Simulation summary

At the r²SCAN+rVV10 level, a gain peak (mostly the antisymmetric Si-O stretch of O bonded to two Si) in the infrared difference spectrum (after less before, reacting groups only, field normal to the surface, 20 cm-1 line width) of the step Si-O-H* + HfCl4 → Si-O-HfCl3* + HCl (earlier: SiCl4 binds at O-H and loses Cl as HCl, then H2O replaces the grafted group's Cl with OH, releasing HCl (three times)) on α-cristobalite SiO2(101) surface with 4.9 single silanol groups per nm² (slab model with a cell area of 1.6 nm²) (remark: not checked against measurements; the product may have lower forms) shows a ΔIIR gained per cell (equal-height single line) of 5.0 km/mol.
At the r²SCAN+rVV10 level, a gain peak (mostly the C-H stretch of CH3 bonded to Si) in the infrared difference spectrum (after less before, reacting groups only, field normal to the surface, 20 cm-1 line width) of the step SiMe3Cl → SiMe3* + Cl* on (-111)-oriented monoclinic HfO2 with a bare surface (slab model with a cell area of 1.3 nm²) (remark: not checked against measurements; the product may have lower forms) shows a ΔIIR gained per cell (equal-height single line) of 5.3 km/mol.
At the r²SCAN+rVV10 level, a gain peak (mostly the rock of CH3 bonded to N) in the infrared difference spectrum (after less before, reacting groups only, field normal to the surface, 20 cm-1 line width) of the step N-H* + Hf(NMe2)4 → N-Hf(NMe2)3* + HNMe2 on β-Si3N4(10-10) with 4.5 NH2 and 4.5 NH per nm² (1.3 nm² cell) (remark: not checked against measurements; the product may have lower forms) shows a ΔIIR gained per cell (equal-height single line) of 22 km/mol.
According to r²SCAN+rVV10, a gain peak (mostly the symmetric C-H stretch of CH3 bonded to C) in the infrared difference spectrum (after less before, reacting groups only, field normal to the surface, 20 cm-1 line width) of the step Si-H* + Ru(EtCp)(dmpd) → Si-Ru(EtCp)* + Hdmpd (dmpd = 2,4-dimethylpentadienyl) on 2×1-reconstructed (100) face of silicon with one hydrogen atom chemisorbed on every dimer atom (slab model with a cell area of 1.2 nm²) (remark: not checked against measurements; the product may have lower forms) has a ΔIIR gained per cell (equal-height single line) of 1.9 km/mol.
According to r²SCAN+rVV10, a gain peak (mostly the symmetric C-H stretch of CH3 bonded to Al) in the infrared difference spectrum (after less before, reacting groups only, field normal to the surface, 20 cm-1 line width) of the step AlMe2(OiPr) → AlMe(OiPr)* + Me* on bare Ru(0001) (1.0 nm² cell) (remark: not checked against measurements; the product may have lower forms) has a ΔIIR gained per cell (equal-height single line) of 5.7 km/mol.